Computed values

compound	symmetry	method	smallest same-spin direct gap from G0W0 on top of HSE06 [eV]	spin splitting of the conduction band edge (HSE06+G0W0) [eV]	HSE06+G0W0 band gap [eV]	VBM exchange splitting ΔEex (G₀W₀/HSE06) [eV]
FeV(BO3)2	R32	G0W0@HSE06	3.25	0.00	3.25	0.00